1. monoclinic B3NdO6 (space group C2/c), temperature: 300 K: r2SCAN median free path ℓ of the phonons that carry heat 17 nm, median phonon group velocity (heat-carrying modes) 3.5 km s⁻¹, median τ of heat-carrying phonons 5.0 ps
2. Ag2Mn(BO3)2 (space group R-3), at 300 K: r²SCAN+U median free path ℓ of the phonons that carry heat 9.5 nm, median phonon group velocity (heat-carrying modes) 2.8 km s⁻¹, median τ of heat-carrying phonons 4.4 ps
3. monoclinic CrO7P2Sr (space group P2_1/c), temperature: 300 K: r²SCAN+U median free path ℓ of the phonons that carry heat 22 nm, median phonon group velocity (heat-carrying modes) 2.9 km s⁻¹, median τ of heat-carrying phonons 6.3 ps
4. orthorhombic ClH2HgN (space group Pmma), temperature: 300 K: r²SCAN+rVV10 median free path ℓ of the phonons that carry heat 9.0 nm, median phonon group velocity (heat-carrying modes) 1.9 km s⁻¹, median τ of heat-carrying phonons 4.7 ps
5. SrLaON (space group R3m), at 300 K: r2SCAN median free path ℓ of the phonons that carry heat 16 nm, median phonon group velocity (heat-carrying modes) 2.7 km s⁻¹, median τ of heat-carrying phonons 5.7 ps
6. Ag2MgF8 (space group P21/c), at 600 K: r2SCAN median free path ℓ of the phonons that carry heat 5.4 nm, median phonon group velocity (heat-carrying modes) 1.9 km s⁻¹, median τ of heat-carrying phonons 2.6 ps
7. orthorhombic O16Sn7Ti (space group Immm), temperature: 300 K: r2SCAN median free path ℓ of the phonons that carry heat 73 nm, median phonon group velocity (heat-carrying modes) 3.6 km s⁻¹, median τ of heat-carrying phonons 20 ps
8. RbCrSe2 (space group R3m), at 600 K: r2SCAN median free path ℓ of the phonons that carry heat 7.6 nm, median phonon group velocity (heat-carrying modes) 2.0 km s⁻¹, median τ of heat-carrying phonons 3.8 ps
9. monoclinic Gd11O24Y5 (space group C2), temperature: 600 K: r2SCAN median free path ℓ of the phonons that carry heat 64 nm, median phonon group velocity (heat-carrying modes) 2.8 km s⁻¹, median τ of heat-carrying phonons 17 ps
10. MgTiN2 (space group Pnma), at 300 K: r2SCAN median free path ℓ of the phonons that carry heat 87 nm, median phonon group velocity (heat-carrying modes) 4.9 km s⁻¹, median τ of heat-carrying phonons 19 ps
11. tetragonal MoNbO6Sn (space group P4_2nm), temperature: 600 K: r²SCAN+U median free path ℓ of the phonons that carry heat 30 nm, median phonon group velocity (heat-carrying modes) 3.6 km s⁻¹, median τ of heat-carrying phonons 7.6 ps
12. monoclinic ordered Mg0.5Cd0.5Te0.5Se0.5 (space group Cc), temperature: 300 K: r²SCAN+rVV10 median free path ℓ of the phonons that carry heat 120 nm, median phonon group velocity (heat-carrying modes) 1.8 km s⁻¹, median τ of heat-carrying phonons 61 ps
13. monoclinic PbS4Tl2Zr (space group C2/c), temperature: 300 K: r²SCAN+rVV10 median free path ℓ of the phonons that carry heat 24 nm, median phonon group velocity (heat-carrying modes) 1.5 km s⁻¹, median τ of heat-carrying phonons 14 ps
14. tetragonal Bi4Ni4Ti3 (space group I-42m), temperature: 600 K: r2SCAN median free path ℓ of the phonons that carry heat 54 nm, median phonon group velocity (heat-carrying modes) 2.2 km s⁻¹, median τ of heat-carrying phonons 22 ps
15. Ca2RhZrO6 (space group P21/c), at 300 K: r2SCAN median free path ℓ of the phonons that carry heat 42 nm, median phonon group velocity (heat-carrying modes) 3.7 km s⁻¹, median τ of heat-carrying phonons 10 ps
16. Sn3SeS3 (space group P21/m), at 300 K: r²SCAN+rVV10 median free path ℓ of the phonons that carry heat 5.9 nm, median phonon group velocity (heat-carrying modes) 1.5 km s⁻¹, median τ of heat-carrying phonons 4.1 ps
17. tetragonal BiHf2InPt2 (space group I-42d), temperature: 300 K: r2SCAN median free path ℓ of the phonons that carry heat 70 nm, median phonon group velocity (heat-carrying modes) 2.0 km s⁻¹, median τ of heat-carrying phonons 28 ps
18. hexagonal Ca2CuMg2P3 (space group P6_3/mmc), temperature: 600 K: r2SCAN median free path ℓ of the phonons that carry heat 8.3 nm, median phonon group velocity (heat-carrying modes) 2.9 km s⁻¹, median τ of heat-carrying phonons 3.2 ps
19. orthorhombic CrSe3U (space group Pnma), temperature: 600 K: r2SCAN median free path ℓ of the phonons that carry heat 6.8 nm, median phonon group velocity (heat-carrying modes) 1.7 km s⁻¹, median τ of heat-carrying phonons 3.5 ps
20. rhombohedral HoNaS2 (space group R-3m), temperature: 600 K: r2SCAN median free path ℓ of the phonons that carry heat 9.3 nm, median phonon group velocity (heat-carrying modes) 2.3 km s⁻¹, median τ of heat-carrying phonons 4.1 ps
21. Nb2Co7 (space group Fmmm), at 300 K: r2SCAN median free path ℓ of the phonons that carry heat 19 nm, median phonon group velocity (heat-carrying modes) 2.4 km s⁻¹, median τ of heat-carrying phonons 8.5 ps
22. monoclinic P2Se (space group P2_1/m), temperature: 600 K: r²SCAN+rVV10 median free path ℓ of the phonons that carry heat 18 nm, median phonon group velocity (heat-carrying modes) 2.5 km s⁻¹, median τ of heat-carrying phonons 6.0 ps
23. tapiolite-(Mn) (MnO6Ta2), temperature: 300 K: r²SCAN+U median free path ℓ of the phonons that carry heat 21 nm, median phonon group velocity (heat-carrying modes) 2.9 km s⁻¹, median τ of heat-carrying phonons 6.7 ps
24. HfZr3S8 (space group R-3m), at 300 K: r²SCAN+rVV10 median free path ℓ of the phonons that carry heat 120 nm, median phonon group velocity (heat-carrying modes) 3.2 km s⁻¹, median τ of heat-carrying phonons 39 ps